Calculated properties

amorphous InGaZnO4 of low density (5.53 g/cm³), 24 Zn atoms, defect-free, quenched sample 7 by r2SCAN (remark: not checked against measurements; a learned potential made the glass) -> SD over atoms of the Zn 1s chemical shift (initial state) 0.27 eV, initial-state min(EB) − ⟨EB⟩ for Zn 1s -0.43 eV, most positive initial-state Zn 1s chemical shift from the average binding energy of these zinc atoms 0.51 eV